Pr2SiO4(CN2) (space group P-1) / r²SCAN+rVV10 (remark: without LO-TO splitting) / highest Γ-point phonon frequency 2056 1/cm